DFT results

Formula; Space group; System; Method; Remark; Result; observed
CaAs; P-62m, #189; -; r2SCAN+rVV10 shifted to the HSE06 gap; -; direct absorption at 589 nm 3.8 per μm; -
R3m Sb2TeSe2(0001) on F-43m ZnTe(110); -; -; r2SCAN+rVV10; -; interface dipole 0.01 eV; -
Rb2AuHCl6; I4/mmm; -; r2SCAN+rVV10; -; "field gradient Vzz (Au) -3.62 ×10²¹ V/m²; field gradient's asymmetry (Au) 0.00"; -
BaRh2Si9; C2/c, #15; holes; r2SCAN + SOC; The undoped crystal's own electrons and holes change the coefficient by 10 μV/K or more up to 10¹⁹ per cm³ at 300 K, up to 10²⁰ at 600 K and up to 10²⁰ at 900 K, and the second set's often at heavier doping and lower temperature too. Those values hang on the gap, and on giving electrons and holes the same relaxation time. HSE06 gives these bands a gap of 0.33 eV; highest power factor over relaxation time (900 K) 57 ×10¹⁰ W/(m K² s); -
Mg4IrCu; I422, #97; -; DFT (r2SCAN); -; lowest plasmon 10.07 eV; -
BaPtZn2Sn; I4mm, #107; -; DFT (r2SCAN); -; "field gradient Vzz (Pt) -4.61 ×10²¹ V/m²; field gradient's asymmetry (Pt) 0.00"; -
YPt4In4; P63/mmc; neutral Y vacancy, Y-rich; DFT (r2SCAN); ends as In on Y's site, 4.9 Å from a vacancy of In; change of net moment 0.0 μB; -
Mn4(P4O13)(PO4)(P2O7); P-1, #2; -; r2SCAN+U shifted to the HSE06 gap; -; onset of direct absorption at 10 per μm 3.40 eV; -
Na2NbI6; R-3, #148; -; r2SCAN+rVV10 shifted to the HSE06 gap; -; onset of direct absorption at 10 per μm 2.37 eV; -
MgHfIr2; P4/mmm; -; DFT (r2SCAN); -; field gradient Vzz (Hf) -5.40 ×10²¹ V/m²; -
Cs3VO(CO3)(O2)2; Cm, #8; -; DFT (r2SCAN); -; "rms displacement along one axis at 0 K (Cs) 0.050 Å; rms displacement along one axis at 0 K (V) 0.046 Å; rms displacement along one axis at 0 K (C) 0.059 Å; rms displacement along one axis at 0 K (O) 0.071 Å"; -
LuCoSn; Pnma, #62; -; DFT (r2SCAN); -; Curie Weiss temperature -105 K; Curie-Weiss temperature = 31 K (TiNiSi type)
SrRu2O6; P-31m, #162; -; DFT (r2SCAN); -; "Neel temperature 313 K; fastest magnon speed 55 km/s"; Néel temperature = 560 K
Zr6IrN4; Cmcm, #63; -; DFT (r2SCAN); -; "field gradient Vzz (Ir) 35.2 ×10²¹ V/m²; field gradient's asymmetry (Ir) 0.51; quadrupole coupling size (Ir) 695 MHz; highest NQR line (Ir) 363 MHz"; -
1L-SnS2/1L-PbI2; -; -; r2SCAN+rVV10 with HSE06 band edges; -; electron barrier from the lower sheet into the upper -0.576 eV; -
MnPd14Au; P4/mmm; -; DFT (r2SCAN); -; "field gradient Vzz (Au) 1.98 ×10²¹ V/m²; field gradient's asymmetry (Au) 0.00"; -